Computed values

Al₃Au₂Hf₂RhZr in Amm2 was studied in MACE-MPA-0 (machine-learned potential), where its volume equals 18.1 Å³ per atom. The (010) surface of Pb3SeTe2 in C2/c (13.4 Å film) was studied in HISS, where its ionization potential equals 5.20 eV.